Computed values

| Formula | Case | Theory | Remark | Result |
|---|---|---|---|---|
| C solute atom in the [001]-tilt Σ5 (210) symmetric grain boundary of bcc W | one solute atom per 0.90 nm² | r2SCAN meta-GGA | not checked against measurements | ΔE_seg,FS from interstitial bulk W, minimum-energy site on either fracture surface, negative if bound -3.40 eV |
| heavily thallium-doped AlN (P63mc, 2.78% of the aluminum replaced, 1.3×10²¹ dopant atoms/cm³) | periodic array of neutral dopants, at the undoped r2SCAN lattice, no spin-orbit coupling | LAK on r²SCAN geometries | not checked against measurements | VBM shift upon doping, with host-core alignment 0.061 eV; VBM spectral weight 79 %; thallium character of the valence band edge 4.3 % |